First-principles data

TiV4W [F-43m] by PET-OMat-S (machine-learned potential) -> lowest q = 0 optical phonon frequency ν_opt (minus sign if imaginary) 159.3 cm-1
Nb4Mn [I4/m] by DFT-HSE06 -> lowest q = 0 optical phonon frequency ν_opt (minus sign if imaginary) 150.5 cm-1
MoW2Ta3 [P4/mmm, No. 123] by rev-vdW-DF2 -> lowest q = 0 optical phonon frequency ν_opt (minus sign if imaginary) 66.62 cm-1
Ti3Ge5As [C2, No. 5] by DFT-PBEsol -> lowest q = 0 optical phonon frequency ν_opt (minus sign if imaginary) 103.7 cm-1
Mg2SeTe [P3m1, No. 156], at 6 GPa by PET-OMAD-S (machine-learned potential) -> lowest q = 0 optical phonon frequency ν_opt (minus sign if imaginary) 24.96 cm-1
HgNiYGe2 [I-4m2, No. 119], on the lattice of YNiHgSi2 by DFT-r2SCAN -> lowest q = 0 optical phonon frequency ν_opt (minus sign if imaginary) 18.22 cm-1
CdPb2As2 [R-3m], on the lattice of CdSn2As2 by rVV10 -> lowest q = 0 optical phonon frequency ν_opt (minus sign if imaginary) 50.07 cm-1
Fe3Ge [Pm-3m, No. 221], +1.6% biaxial strain in the (001) plane by DFT-PBEsol -> lowest q = 0 optical phonon frequency ν_opt (minus sign if imaginary) 166.2 cm-1